First-principles data

* near-interface C dangling bond backed by three Si, SiO$_2$ on 4H-SiC(1$\bar{1}$00), 0.4 Å into the 4H-SiC from interface 1: HISS (remark: one site in one model; the same calculation in HSE06 failed its lab check) effective correlation energy U (charge 0) 2.51 eV
* V_O near the a-SiO$_2$/a-InGaZnO$_4$ interface, 4.1 Å into the amorphous SiO2 from interface 1, at a site bonded to 2 Si: r2SCAN meta-GGA (remark: one site in one model; not converged with the cell's size; the same calculation in HSE06 missed its lab check) effective correlation energy U (charge +1) -0.40 eV
* V_O near the a-Al$_2$O$_3$/a-In$_3$GaZn$_2$O$_8$ interface, 5.4 Å into the amorphous In3GaZn2O8 from interface 1, at a site bonded to 3 In + 1 Zn: TASK (remark: one site in one model; a nearby site is lower; a lower state of another sort isn't counted; not converged with the cell's size; a charge may be bound only by the small cell; a lower structure may be missing; the same calculation in HSE06 missed its lab check) effective correlation energy U (charge +1) -0.43 eV
* substitutional N at the O site in a-InGaZnO with In:Ga:Zn = 2:1:2, at an O site originally bonded to Zn at 1.97 Å, In at 2.04 Å, In at 2.09 Å: HSE06 (relaxed in HSE06) (remark: a learned potential made the glass; not checked against measurements, and a related check on crystals missed; one site in one model) effective correlation energy U 0.68 eV
* interstitial O in amorphous In-Zn oxide (In:Zn = 1:5), at a site where it rests at charge 0 as a peroxide ion, with O bonded to Zn at 1.99 Å, Zn at 2.01 Å, Zn at 2.30 Å, and O bonded to Zn at 1.96 Å, Zn at 2.05 Å: HSE06 hybrid DFT (remark: a learned potential made the glass; not checked against measurements, and a related check on crystals missed; a single hole may be bound too weakly; one site in one model) effective correlation energy U -1.03 eV
* substitutional N at the O site in amorphous InGaZnO$_4$, at an O site originally bonded to Ga at 1.89 Å, Zn at 2.02 Å, In at 2.18 Å: HISS (remark: a learned potential made the glass; not checked against measurements, and a related check on crystals missed; a single hole may be bound too weakly; one site in one model) effective correlation energy U 0.75 eV
* interstitial oxygen in amorphous indium gallium zinc oxide (In:Ga:Zn = 10:1:1), at a site where it rests at charge 0 as a peroxide ion, with O bonded to In at 2.13 Å, In at 2.20 Å, and O bonded to In at 2.14 Å, In at 2.29 Å, In at 2.47 Å: HISS (remark: a learned potential made the glass; not checked against measurements, and a related check on crystals missed; a single hole may be bound too weakly; one site in one model) effective correlation energy U -0.40 eV
* H interstitial near the amorphous HfO$_2$/amorphous In$_2$O$_3$ interface, 6.8 Å into the amorphous In2O3 from interface 2, bonded to 1 O at charge +1, bonded to 2 In at charge -1: HSE06 hybrid DFT (remark: one site in one model; not converged with the cell's size; its depth differs with its charge; this method missed its lab check) effective correlation energy U (charge 0) -4.18 eV
* substitutional N at the O site in a-InGaZnO with In:Ga:Zn = 2:1:1, at an O site originally bonded to Zn at 1.91 Å, Zn at 1.95 Å, In at 2.18 Å, In at 2.28 Å: HSE06 hybrid DFT (remark: a learned potential made the glass; not checked against measurements, and a related check on crystals missed; a single hole may be bound too weakly; one site in one model) effective correlation energy U 0.23 eV
* interstitial O$_2$ molecule in a-GaZnO with Ga:Zn = 2:1, at a site beside a void where it rests at charge 0 as a triplet O2 molecule, with O bonded to Zn at 2.34 Å, and O bonded to no metal: HSE06 hybrid DFT (remark: a learned potential made the glass; not checked against measurements, and a related check on crystals missed; one site in one model; includes a lasting rearrangement of the glass) effective correlation energy U 0.50 eV
* vacant N site near the boundary between Al$_2$O$_3$ and GaN(0001), 1.5 Å into the GaN from interface 1, the Ga face, (0001), of GaN against Al2O3, at a site bonded to 4 Ga: r2SCAN meta-GGA (remark: one site in one model; the defect moves or rebonds away from this site; includes a wider rearrangement of the stack; not converged with the cell's size; the same calculation in HSE06 missed its lab check) effective correlation energy U (charge +2) -0.95 eV
* vacant N site near the boundary between SiO$_2$ and GaN(1$\bar{1}$00), 1.8 Å into the GaN from interface 2, at a site bonded to 4 Ga: HISS (remark: one site in one model; the defect moves or rebonds away from this site; the same calculation in HSE06 missed its lab check) effective correlation energy U (charge 0) -1.06 eV
* interstitial O in amorphous In-Ga oxide (In:Ga = 3:1), at a site where it rests at charge 0 as a peroxide ion, with O bonded to In at 2.18 Å, In at 2.20 Å, In at 2.37 Å, and O bonded to Ga at 2.14 Å, In at 2.19 Å: HISS (remark: a learned potential made the glass; not checked against measurements, and a related check on crystals missed; a single hole may be bound too weakly; one site in one model) effective correlation energy U -1.82 eV
* interstitial H near the SiO$_2$/Si$_{0.75}$Ge$_{0.25}$(110) interface, with Si$_{0.75}$Ge$_{0.25}$ strained to match Si, 5.2 Å into the amorphous SiO2 from interface 2, bonded to 1 O at charge +1, bonded to 1 Si at charge -1: TASK (remark: one site in one model; its depth differs with its charge; the same calculation in HSE06 missed its lab check) effective correlation energy U (charge 0) -1.18 eV
* interstitial H near the interface of SiO2 on Si(111), 5.3 Å into the amorphous SiO2 from interface 2, bonded to 1 O at charge +1, bonded to 1 Si at charge -1: HSE06 hybrid DFT (remark: one site in one model; this method missed its lab check) effective correlation energy U (charge 0) -0.78 eV
* interstitial oxygen in amorphous indium gallium zinc oxide (In:Ga:Zn = 2:1:3), at a site where it rests at charge 0 as a peroxide ion, with O bonded to Zn at 1.90 Å, Zn at 2.05 Å, and O bonded to Zn at 2.08 Å, Zn at 2.12 Å, In at 2.14 Å: HISS (remark: a learned potential made the glass; not checked against measurements, and a related check on crystals missed; a single hole may be bound too weakly; one site in one model) effective correlation energy U -0.05 eV
* N-doped amorphous In-Ga-O (one N_O, In:Ga = 1:1), at an O site originally bonded to Ga at 1.88 Å, Ga at 1.93 Å, In at 2.17 Å: r2SCAN meta-GGA (remark: a learned potential made the glass; not checked against measurements, and a related check on crystals missed; a single hole may be bound too weakly; one site in one model) effective correlation energy U -0.16 eV
* interstitial oxygen in amorphous indium gallium zinc oxide (In:Ga:Zn = 5:1:6), at a site where it rests at charge 0 as a peroxide ion, with O bonded to Zn at 2.05 Å, Zn at 2.16 Å, In at 2.22 Å, and O bonded to Zn at 1.94 Å, Zn at 2.24 Å, In at 2.32 Å, Zn at 2.46 Å: r2SCAN meta-GGA (remark: a learned potential made the glass; not checked against measurements, and a related check on crystals missed; a single hole may be bound too weakly; one site in one model) effective correlation energy U -0.56 eV
* self-trapped-hole peroxide state (q = +2) in a-In-Ga-Zn-O with In:Ga:Zn = 3:1:2, on atoms within a few Å of an O site at the top of the valence band, originally bonded to Ga at 1.86 Å, Zn at 1.98 Å, Zn at 2.16 Å, In at 2.21 Å: HISS (remark: a learned potential made the glass; not checked against measurements, and a related check on crystals missed; a single hole may be bound too weakly; one site in one model) effective correlation energy U -0.38 eV
* H interstitial near the amorphous HfO$_2$/amorphous SiO$_2$ interface, 0.8 Å into the amorphous SiO2 from interface 1, bonded to 1 O at charge +1, bonded to 1 Hf at charge -1: r2SCAN meta-GGA (remark: one site in one model; includes a wider rearrangement of the stack; the H stays a proton, with its electrons on the stack's own atoms; not converged with the cell's size; the same calculation in HSE06 missed its lab check) effective correlation energy U (charge 0) -2.51 eV
* H interstitial near the amorphous Al$_2$O$_3$/amorphous SiO$_2$ interface, 4.9 Å into the amorphous Al2O3 from interface 2, bonded to 1 O at charge +1, bonded to 2 Al at charge -1: HISS (remark: one site in one model; includes a wider rearrangement of the stack; the H stays a proton, with its electrons on the stack's own atoms; not converged with the cell's size; the same calculation in HSE06 missed its lab check) effective correlation energy U (charge 0) -3.60 eV
* substitutional N at the O site in amorphous In$_2$O$_3$, at an O site originally bonded to In at 2.17 Å, In at 2.18 Å, In at 2.29 Å, In at 2.37 Å: HSE06 (relaxed in HSE06) (remark: a learned potential made the glass; not checked against measurements, and a related check on crystals missed; one site in one model) effective correlation energy U -0.19 eV
* silicon dangling bond with two Si neighbors and one O neighbor, near the interface of a HfO$_2$/SiO$_2$ bilayer on Si(001), 0.6 Å into the Si from interface 1, the upper (001) face of Si against SiO2: HSE06 hybrid DFT (remark: one site in one model; this method failed its lab check) effective correlation energy U (charge 0) 0.95 eV
* near-interface N vacancy in Si$_4$O$_5$N$_2$/Si(001), 0.1 Å into the amorphous Si4O5N2 from interface 2, at a site bonded to 3 Si: HISS (remark: one site in one model; the defect moves or rebonds away from this site; includes a wider rearrangement of the stack; the same calculation in HSE06 missed its lab check) effective correlation energy U (charge 0) -0.32 eV
* N on O's site in amorphous In-Ga-Zn oxide (In:Ga:Zn = 4:1:1), at an O site originally bonded to Ga at 2.07 Å, In at 2.18 Å, In at 2.19 Å, In at 2.20 Å: HSE06 hybrid DFT (remark: a learned potential made the glass; not checked against measurements, and a related check on crystals missed; a single hole may be bound too weakly; one site in one model) effective correlation energy U 0.18 eV
* an N vacancy near the interface of SiO2 on Si3N4, 3.1 Å into the amorphous Si3N4 from interface 1, at a site bonded to 3 Si: HISS (remark: one site in one model; a nearby site is lower; a lower state of another sort isn't counted; the same calculation in HSE06 missed its lab check) effective correlation energy U (charge -1) 1.17 eV
* self-trapped-hole peroxide state (q = +2) in a-In-Ga-Zn-O with In:Ga:Zn = 2:3:1, on atoms within a few Å of an O site at the top of the valence band, originally bonded to Ga at 1.90 Å, Zn at 1.96 Å, In at 2.09 Å: HSE06 (relaxed in HSE06) (remark: a learned potential made the glass; not checked against measurements, and a related check on crystals missed; one site in one model) effective correlation energy U -0.49 eV
* H_i near the Si$_3$N$_4$/Al$_{0.25}$Ga$_{0.75}$N interfaces (polar faces of Al$_{0.25}$Ga$_{0.75}$N), 5.0 Å into the amorphous Si3N4 from interface 1, the metal face, (0001), of Al0.25Ga0.75N against Si3N4, bonded to 1 N at charge +1, bonded to 1 Si at charge -1: TASK (remark: one site in one model; its depth differs with its charge; the same calculation in HSE06 missed its lab check) effective correlation energy U (charge 0) -3.39 eV
* substitutional N at the O site in a-InGaZnO with In:Ga:Zn = 1:4:1, at an O site originally bonded to Ga at 1.83 Å, Ga at 1.92 Å, Ga at 2.15 Å: HISS (remark: a learned potential made the glass; not checked against measurements, and a related check on crystals missed; a single hole may be bound too weakly; one site in one model; includes a lasting rearrangement of the glass) effective correlation energy U -0.27 eV
* O interstitial near the amorphous Al$_2$O$_3$/amorphous InGaZnO$_4$ interface, 1.5 Å into the amorphous InGaZnO4 from interface 1, bonded to 1 O at charge +2, bonded to 1 Al + 1 Ga at charge -2: HISS (remark: one site in one model; includes a wider rearrangement of the stack; the defect moves or rebonds away from this site; not converged with the cell's size; its depth differs with its charge; the same calculation in HSE06 missed its lab check) effective correlation energy U (charge -1) -2.89 eV
* an interstitial O2 molecule in amorphous Ga-Zn oxide (Ga:Zn = 1:1), at a site beside a void where it rests at charge 0 as a triplet O2 molecule, with O bonded to no metal, and O bonded to Zn at 2.39 Å: HSE06 (relaxed in HSE06) (remark: a learned potential made the glass; not checked against measurements, and a related check on crystals missed; one site in one model) effective correlation energy U 0.67 eV
* an interstitial O2 molecule in amorphous In-Ga-Zn oxide (In:Ga:Zn = 1:1:4), at a site beside a void where it rests at charge 0 as a triplet O2 molecule, with O bonded to no metal, and O bonded to Zn at 2.38 Å: HISS (remark: a learned potential made the glass; not checked against measurements, and a related check on crystals missed; one site in one model) effective correlation energy U 0.28 eV